Tl4OBrCl [P21/m] was studied in r²SCAN+rVV10, where its size of the Br NMR quadrupolar coupling CQ equals 40.1 MHz, its Br NQR frequency ν_NQR (highest line) equals 21.3 MHz, its principal EFG component Vzz at the Cl site equals 1.31 ×10²¹ V/m², its ηQ(Cl) equals 0.29, its size of the Cl NMR quadrupolar coupling CQ equals 2.59 MHz and its Cl NQR frequency ν_NQR (highest line) equals 1.31 MHz.